## gallium aluminum nitride (Ga6AlN7) in R3m, no. 160, germanium atom occupying a gallium lattice site (site 5 of 6), 16.7% Ge
HSE06 hybrid DFT results
remark: doubtful
calculated widest gap near the Fermi level: 1.384 eV

## NaTlO2 in P63/mmc, Hg substituting for Na, 1 in 8
HSE06 hybrid DFT results
calculated widest gap near the Fermi level: 0.759 eV
calculated gap between filled and empty levels: 0.000 eV